Simulation summary

formula  theory  result
4H SiC(0001)A grown on WS2(0001)  r2SCAN+rVV10  minimum interfacial distance 2.39 Å
Rh(111) grown on SiO2(101) [P41212]  r2SCAN+rVV10  minimum interfacial distance 2.08 Å; interface dipole barrier -2.38 eV